{"formula": "a-InGaZnO4 (low density, 4.75 g/cc)", "case": "Ga atom (bonded to 4 O at 1.83 to 1.88 Å), defect-free, quenched sample 4", "xc": "r²SCAN", "remark": "such values missed their lab check; a learned potential made the glass", "quadrupole coupling C_Q of ⁷¹Ga [MHz]": 15.5, "field-gradient asymmetry η": 0.22}